We ran r²SCAN with HSE06 band edges on the point defect V_Si in bridgmanite (magnesium metasilicate) (Pnma, orthorhombic) and found that its (3-/4-) transition level above the valence band is 3.05 eV and its (3-/4-) transition level below the conduction band is 4.88 eV.
When a single phosphorus impurity atom in orthorhombic Ta2Ge (Pnma, orthorhombic) is calculated with r²SCAN (remark: it replaces Ge; with a chemical potential of -0.87 eV for the replaced atom), the heat of solution with respect to the pure elemental solute is -1.84 eV.
When a configurationally random alloy of Mo0.943W0.057Se2 (R3m, rhombohedral) is calculated with HSE, the calculated band gap in the presence of spin-orbit coupling is 1.39 eV, the calculated minimum direct band gap is 1.89 eV and the calculated bowing parameter b of the energy gap is -0.05 eV.
When the Ta_Hf–Ca_Hf complex in m-hafnium(IV) oxide is calculated with HSE, the association energy (isolated defects minus complex) for Ca_Hf′′ + Ta_Hf^{•} -> (Ca_Hf–Ta_Hf)′ is 0.61 eV, the association energy (isolated defects minus complex) for Ca_Hf′′ + Ta_Hf^{×} -> (Ca_Hf–Ta_Hf)′′ is 0.15 eV and the association energy (isolated defects minus complex) for Ca_Hf′′ + Ta_Hf′ -> (Ca_Hf–Ta_Hf)′′′ is -0.31 eV.
When the (101) face of tetragonal Ba8Sb4H2O (I4/mmm, tetragonal) (top layer Ba, then Sb, Ba and H, from the bulk band edges) is calculated with HSE, the ionization potential is 2.69 eV.
We ran r²SCAN on a neutral Ni vacancy in D022 TaNi3 (I4/mmm) (site 2b at 0 0 0.5, Ni-rich) and found that its energy of formation is 1.64 eV.
When the point defect O_i in triclinic Li4WO5 (P-1, triclinic) is calculated with r²SCAN with HSE06 band edges (remark: further charges may be stable), the (3+/2+) triple donor level above the valence band is 0.45 eV, the (3+/2+) triple donor level below the conduction band is 4.61 eV, the (2+/+) double donor level above the valence band is 0.63 eV, the (2+/+) double donor level below the conduction band is 4.43 eV, the (+/0) donor level above the valence band is 1.78 eV and the donor ionization energy (+/0) is 3.28 eV.
We ran PBE0 on Ga on Al's site next to interstitial H in alpha-Al2O3 (R-3c) and found that its (+/-) transition level above the valence band is 5.72 eV.
When the (110) face of CsCl-type NiGa (top layer NiGa, then NiGa) is calculated with r²SCAN, the γ_surf is 1.22 J m-2.
We ran r²SCAN+rVV10 with HSE06 band edges on the point defect As_P in monoclinic germanium monophosphide (4i site at (0.04, 0, 0.33), under the growth conditions most favorable for the defect) and found that its defect formation energy E^f for a mid-gap Fermi level is -0.01 eV.
When the (10-11) face of rhombohedral Al2Ti5N3 (R-3m, rhombohedral) (top layer Ti, then N, Al, Ti and Ti) is calculated with r²SCAN, the electron work function is 3.46 eV.
We ran DD-RSH-CAM on the point defect C_O in monoclinic MgP2O6 (magnesium metaphosphate) (C2/c, monoclinic) (8f site at (0.08, 0.11, 0.15)) and found that its (-/2-) double acceptor level above the valence band is 7.85 eV and its (-/2-) double acceptor level below the conduction band is 2.84 eV.
We ran r²SCAN on the (101) face of tetragonal MnGaAl (P42/mmc, tetragonal) (top layer half a plane of Ga, then Mn) and found that its electron work function is 4.42 eV.
We ran HSE on the point defect O_i in thortveitite-type scandium digermanate (remark: The perfect crystal gains by a distortion that a defect or a carrier set off in another calculation, so it is probably unstable at 0 K, and these numbers are for the undistorted form) and found that its (0/2-) transition level above the valence band is 2.35 eV and its (0/2-) transition level below the conduction band is 3.98 eV.
We ran r²SCAN+U on the neutral point defect V_O in triclinic Ca2Fe3O8 (P-1, triclinic) (2i site at (0.39, 0.17, 0.22), O-rich conditions) and found that its energy of formation is 1.26 eV.
When the (110) surface of LuYO3 (C2) (ending in O over YO and Y2O and, on the other side, ending in YO3 over Lu3O3) is calculated with r²SCAN, the mean E_surf is 1.41 J m-2, the occupied surface-state energy referenced to the valence band top is 0.33 eV, the depth of empty surface states below the conduction band minimum is 0.68 eV and the average of the principal surface stresses (mean of both faces, tension positive) is 0.4 N/m.
We ran r²SCAN on the (001) face of orthorhombic LuZn2 (Imma, orthorhombic) (top layer 2 Zn, then Lu) and found that its γ_surf is 1.62 J m-2.
We ran r²SCAN with HSE06 band edges on S on O's site in CaPt3O6 (Cmmm) (site 8p at 0.21 0.37 0, in the growth that favours it most) and found that its defect formation energy of the 0 charge state for EF at the valence band edge is 4.73 eV.
When the (001) surface of CaPdIn (Pnma) (ending in In over Pd) is calculated with r²SCAN, the In surface-atom displacement along the outward normal, referenced to the slab center is -0.08 Å.
We ran r²SCAN+rVV10 with HSE06 band edges on the point defect Cu_i in monoclinic BiCuO2 (P21/m, monoclinic) (growth conditions most conducive to defect formation) and found that its defect formation energy of the +1 charge state for EF at the valence band edge is 0.58 eV and its defect formation energy of the -1 charge state for EF at the valence band edge is 3.32 eV.
We ran r²SCAN on the (110) surface of Cu3N (Pm-3m) (ending in 2 Cu over CuN and, on the other side, ending in CuN over 2 Cu) and found that its mean E_surf is 1.29 J m-2 and its average of the principal surface stresses (mean of both faces, tension positive) is 1.2 N/m.
When the point defect V_Te in rhombohedral Sn3TeSe8 (R-3m, rhombohedral) is calculated with r²SCAN+rVV10 with HSE06 band edges, the unpaired electron number in the q = +2 state is 0.00, the unpaired electron number in the q = +1 state is 1 and the unpaired electron number in the q = 0 state is 0.00.
We ran r²SCAN+rVV10 on the neutral point defect V_Ta in monoclinic Ta2NiSe7 (C2/m, monoclinic) (4i site at (0.27, 0, 0.91), Ta-rich conditions) and found that its energy of formation is 4.49 eV.
We ran r²SCAN on the (110) face of tetragonal Sc5ZrZn4 (P4/mmm, tetragonal) (top layer Sc5ZrZn4, then Sc5ZrZn4) and found that its Zr surface-atom displacement along the outward normal, referenced to the slab center is -0.36 Å and its Zn surface-atom displacement along the outward normal, referenced to the slab center is -0.07 Å.
When Al on Zn's site next to a vacancy of Ga in InGaZnO4 (P2/m) (an ordered alloy) is calculated with PBE0 (remark: Al_Zn–v_Ga(-2) can rearrange into a lower defect; Al_Zn–v_Ga can rearrange into a lower defect; v_Ga can rearrange into a lower defect), the association energy (isolated defects minus complex) for Al_Zn^{•} + V_Ga′′′ -> (Al_Zn–V_Ga)′′ is 1.41 eV.
We ran r²SCAN+rVV10 with HSE06 band edges on F on Se's site in HgCd2Se2S (Cmc21) (remark: further charges may be stable) and found that its (+/-) transition level above the valence band is 1.18 eV and its (+/-) transition level below the conduction band is 0.02 eV.
When the point defect Cl_C in monoclinic B4C (tetraboron carbide) (Cm, monoclinic) (position 2a, x/a = 0.57, y/b = 0, z/c = 0.92) is calculated with DD-RSH-CAM, the (3+/2+) triple donor level above the valence band is 0.84 eV, the (3+/2+) triple donor level below the conduction band is 3.18 eV, the (2+/+) double donor level above the valence band is 1.32 eV, the (2+/+) double donor level below the conduction band is 2.70 eV, the (+/0) donor level above the valence band is 2.32 eV and the donor ionization energy (+/0) is 1.70 eV.
We ran r²SCAN on an excess electron self-trapped as a small polaron in O3-NaRhO2 and found that its trapping energy is 0.19 eV, its level position below the CBM is 1.01 eV and its energy cost of the lattice distortion is 0.82 eV.
When the (10-10) face of calciotantite (CaTa4O11) (top layer 2 O, then 2 O and 2 Ta) is calculated with r²SCAN, the O surface-atom displacement along the outward normal, referenced to the slab center is 0.13 Å.
When the (011) face of monoclinic Y4Al2O9 (top layer O, then O and Al, from the bulk band edges) is calculated with HSE, the conduction band minimum below the vacuum level is 1.11 eV.
We ran r²SCAN on a single lanthanum impurity atom in orthorhombic YMoC2 (Pnma, orthorhombic) (remark: it replaces Y) and found that its solution energy E_sol at solute saturation is 1.07 eV and its volume change of the host lattice is 6.0 Å³ per solute atom.
When Cl on F's site in Sn(PF6)F (P1) (site 1a at 0.54 0.92 0.87, in the growth that favours it most) is calculated with r²SCAN+rVV10 with HSE06 band edges, the defect formation energy E^f for a mid-gap Fermi level is 0.52 eV.